Computed values

Mg4NiRhRu2Sb4 in #23 by PET-OMat-S (machine-learned potential) => bulk modulus B_0 83 GPa
HfPd2O6 in #162 by HSE06 hybrid DFT => bulk modulus B_0 235 GPa
Ti2WGe2 in #127 by PET-OMat-S (machine-learned potential) => bulk modulus B_0 165 GPa
MgHg3S3Te in #156 by PET-OMat-S (machine-learned potential) => bulk modulus B_0 44 GPa
CdSc2O4 in #111 by MACE-MPA-0 (machine-learned potential) => bulk modulus B_0 70 GPa
BI3 in P63/m, at 8 GPa by r2SCAN+D3(BJ) => bulk modulus B_0 47 GPa
Pt2VTeSe5 in #8 by MACE-MPA-0 (machine-learned potential) => bulk modulus B_0 35 GPa
V7Ge in #139 by PET-OMat-S (machine-learned potential) => bulk modulus B_0 172 GPa